## SiH2Cl2 adsorbed on bare anatase TiO2(001), coverage 0.78 per nm², intact
r2SCAN+rVV10 results
remark: not checked against measurements; partly dissociated, with a bond stretched by over 18%; the real surface's reconstruction is left out; the surface is metastable, as it has a lower form; at best metastable, as a reacted form is lower in r2SCAN+rVV10
adsorption energy (negative if bound): -2.00 eV

## Y,V-codoped polar orthorhombic Hf0.5Zr0.5O2 (Pca2₁) with 9.38% Y and 9.38% V on the cation sites, mechanically free, single Hf13Zr13Y3V3O64 SQS, monodomain, long axis as 1, polarization as 3, sign of P taken from the fluorite reference
LDA results
remark: not checked against measurements
e31 piezoelectric coefficient: -0.83 C m⁻²
e32 piezoelectric coefficient: -1.32 C m⁻²
e15 piezoelectric coefficient: -0.35 C m⁻²
e24 piezoelectric coefficient: 0.85 C m⁻²

## bixbyite La2O3, point defect W_i
r2SCAN results
W–O nearest-neighbour bond length for charge +6: 1.94 Å
W–O nearest-neighbour bond length for charge +5: 1.92 Å
W–O nearest-neighbour bond length for charge +4: 2.05 Å
W–O nearest-neighbour bond length for charge +3: 2.14 Å
W–O nearest-neighbour bond length for charge +2: 2.16 Å
W–O nearest-neighbour bond length for charge +1: 2.27 Å

## monoclinic HfO2 [P21/c], Ca_Hf–S_O pair, charge -1, spin 1/2, on the O site with 3 Hf at a mean 2.08 Å, about C1 symmetry, nucleus: Hf with 7 O at 2.05 to 2.25 Å and 1 S at 2.75 Å, 2.75 Å from the atom with the most spin
HSE06 results
remark: this charge is never the stable one; the isotropic part lacks core polarization
smallest-magnitude principal value of the ¹⁷⁷Hf hyperfine tensor: -10.5 MHz
intermediate-magnitude principal value of the ¹⁷⁷Hf hyperfine tensor: -11.1 MHz
largest-magnitude principal value of the ¹⁷⁷Hf hyperfine tensor: -11.7 MHz

## V_N near the HfO2/GaN(0001) interface, interface 1: Ga-polar GaN(0001) against HfO2, site 1.5 Å into GaN with 4 Ga neighbours
HSE06 results
remark: one site in one model; the defect moves or rebonds away from this site; this method missed its lab check
A_iso(69Ga) of the atom with the highest spin population, q = +2: 1662.9 MHz

## interstitial H in amorphous In-W-Zn oxide (In:W:Zn = 3:1:2), 155-atom sample no. 3, Fermi level at the conduction band minimum, against ½H2
DD-PBE0 results
remark: a learned potential made the glass; not checked against measurements; includes a lasting rearrangement of the glass
defect formation energy at the lowest-energy site (q = -1, OH beside two trapped electrons): -0.89 eV

## atomic H adsorbed on Al-terminated Al3Ta(110) precovered with 17.9 Ta per nm², 1.4 nm² cell
r2SCAN+rVV10//rev-vdW-DF2 results
remark: the same calculation in rev-vdW-DF2 missed its lab check on clean surfaces
energy of formation from H2(g): -1.33 eV
change in adsorption energy relative to the clean surface (positive = weaker binding): -1.38 eV

## amorphous mixed oxide of indium, gallium and zinc in the atomic proportions 1:3:6, O atom (bonded to 1 In and 3 Zn; 2.61 Å from the defect) at interstitial H (charge +1; as a hydroxyl; nearest metals Zn at 2.4 Å, Zn at 2.4 Å, Zn at 2.5 Å, In at 2.8 Å and Ga at 2.8 Å)
LAK on r2SCAN geometries results
remark: such values missed their lab check; a learned potential made the glass; includes a lasting rearrangement of the glass
¹⁷O C_Q: 2.52 MHz

## fully strained Al0.25Ga0.75N on (0001) GaN, Ga atom (bonded to 3 N at 1.94 Å; 2.0 Å from the defect's centre; 4.2 Å into the Al0.25Ga0.75N from the interface at the Ga face (0001) of GaN) at an N vacancy (charge +1; 3.5 Å into the Al0.25Ga0.75N from the interface at the Ga face (0001) of GaN) in a stack
PBEsol ΔSCF on HSE06 geometries results
remark: atoms' shifts narrowly missed their lab check; one small model of the interface; the alloy is an ordered stand-in
Ga 2p core-level shift relative to the same atom in the defect-free structure: 0.46 eV
initial-state contribution to the Ga 2p core-level shift relative to the same atom without the defect: 0.87 eV
final-state relaxation contribution to the Ga 2p BE shift vs. the same atom with no defect: -0.41 eV

## α-cristobalite SiO2(101) with 4.9 single silanols per nm², reaction O-Sc(C5H5)2* + O3 → O-Sc(C5H5)(C5H5O3)* (oxidant's insertion; following O-H* + ScCp3 → O-Sc(C5H5)2* + CpH; the grafted Sc is bonded to one O and one OH of the surface), 1.63 nm² cell
RPBE//r2SCAN+rVV10 results
remark: not checked against measurements; one determinant describes ozone poorly
transition-state energy relative to the adsorbed state: 0.40 eV
TS energy vs. separated reactants: 0.17 eV
reverse activation energy: 0.79 eV

## beta-N4Si3, V_N–H_i pair, at the N site with 3 Si neighbors (average distance 1.74 Å), spin moment 0 μB in the -2 charge state and 1 μB in the -3 charge state
HSE06 results
remark: such values missed their lab check
full width at half maximum of the emission band at 0 K for hole capture at charge -3: 0.63 eV

## Zr diffusion along the Σ7 (21-30)[0001] symmetric tilt grain boundary in hcp Ru
r2SCAN results
remark: this method missed its lab check
segregation energy referenced to the solute's lowest-energy site in bulk Ru (negative values favor segregation): -2.17 eV